crystal & space group & case & lab value & theory & remark & result \\
\hline
SrPd$_2$Zn$_2$ & I4/mmm, tetragonal & - & - & a learned potential, on a structure that the potential relaxed and DFT didn't & - & V$_{MLIP}$ (MLIP-relaxed geometry, not DFT-relaxed) 19.71 Å³ per atom; formation energy from a machine-learning potential on its own relaxed structure without DFT relaxation -0.547 eV per atom; MLP-predicted formation energy with respect to competing phases for a structure relaxed by the MLP only, without DFT 60 meV atom⁻¹ \\
TiWO$_4$ & C2/m, monoclinic & - & - & r²SCAN & - & magnetic moment per atom 0.00 μB per atom \\
BaCuP & P6$_3$/mmc, hexagonal & - & - & r2SCAN+rVV10 & - & mass per unit volume 5.59 g cm⁻³; E$_{coh}$ per atom 4.20 eV per atom; DOS at E$_F$ 0.09 per eV per atom \\
Nb$_4$CuSn$_2$B & I4/mcm, tetragonal & - & - & r²SCAN & - & r.m.s. velocity on the Fermi surface 3.28 10⁵ m/s \\
PbZrO$_3$ & R3c, rhombohedral & - & PbZrO3 (Pbam): electronic permittivity = 4.8 & r²SCAN & - & high-frequency dielectric constant ε$_∞$ (r2SCAN) 5.51 \\
CaMg$_4$Pd & Cmcm, orthorhombic & wavelength: 532, thickness: 10 & - & PBEsol, from the optical spectrum & - & ħω_p (Drude) 5.03 eV \\
Li2NiMnO4 & P2/m & - & - & r2SCAN+U & - & magnetic moment per atom 0.00 μB per atom \\
TiHg & P4/nmm & - & - & GGA-PBEsol & - & mass per unit volume 11.20 g cm⁻³; DOS at E$_F$ 0.76 per eV per atom \\
NaZrReH6 & F-43m & - & - & r²SCAN & - & calculated direct band gap 2.50 eV \\
Os$_2$AlSi & Pmma, orthorhombic & - & - & time-dependent LDA & - & energy loss at the strongest EEL peak by time-dependent density functional theory 24.8 eV \\
BiNbO$_4$ & I4$_1$/a, tetragonal & - & - & r²SCAN & - & largest principal effective mass of holes 7.77 mₑ; energy separation to the next band at the valence band maximum 0.34 eV; minimum CB to CB+1 separation ΔE$_{min}$ around the CBM 0.22 eV; minimum energy spacing between the highest and second-highest valence bands near the band edge 0.00 eV \\
ZrTeSe & P3m1, trigonal & - & - & r2SCAN+D4 & - & mass per unit volume 5.71 g cm⁻³; formation energy with respect to competing phases 2 meV atom⁻¹; DOS at E$_F$ 0.04 per eV per atom \\
Y$_3$C$_4$H$_2$ & Cmmm, orthorhombic & - & - & r²SCAN & - & mass per unit volume 4.91 g cm⁻³; formation energy with respect to competing phases 89 meV atom⁻¹; E$_{coh}$ per atom 5.73 eV per atom; DOS at E$_F$ 0.22 per eV per atom \\
MgPd2Sn2 & P-3m1 & - & - & GGA-PBEsol & - & mass per unit volume 8.12 g cm⁻³; DOS at E$_F$ 0.22 per eV per atom \\
SrPrCrO$_4$ & I4mm, tetragonal & - & - & r²SCAN & 4f levels left out & calculated VBM–CBM gap 2.13 eV \\
Na4RhH4 & I4/m & - & - & r2SCAN+rVV10 & - & mass per unit volume 2.76 g cm⁻³; E$_{coh}$ per atom 2.44 eV per atom; DOS at E$_F$ 0.124 per eV per atom \\
RhCuH$_2$ & R$\bar{3}$m, rhombohedral & - & - & r²SCAN & - & formation energy per atom 0.03 eV per atom \\
Sc$_2$Rh$_5$GaB$_2$ & P4/mbm, tetragonal & - & - & r²SCAN & - & formation energy per atom -0.96 eV per atom \\
KSmCu$_2$As$_2$ & P$\bar{3}$m1, trigonal & - & - & r²SCAN & 4f moments left out & magnetic moment per atom 0.00 μB per atom \\
LaC$_8$ & P6/mmm, hexagonal & - & - & PBEsol, quasi-harmonic to first order & - & PBEsol coefficient of linear thermal expansion (CLTE) at 300 K, averaged over the three axes 2.2 10⁻⁶/K; average α$_L$ (PBEsol, 300–1000 K) 3.5 10⁻⁶/K; mode-averaged Grüneisen parameter at 300 K calculated with the PBEsol functional 0.55 \\
Sr3Tl & Pm-3m & - & - & r²SCAN & - & width of the hyperbolic energy window 0.00 eV \\
ThPd2 & I4/mmm & - & - & r2SCAN+rVV10 & - & plasma frequency maximized over polarization directions 5.23 eV; difference between the maximum and minimum plasma frequencies 1.98 eV \\
ZrMoSi & P-62m & - & - & r²SCAN & - & magnetic moment per atom 0.21 μB per atom \\
lanarkite-type Pb$_2$MoO$_5$ & - & - & density = 7.1 g/cm³ (single crystal) & r²SCAN & - & mass per unit volume 7.01 g cm⁻³; E$_{coh}$ per atom 4.98 eV per atom \\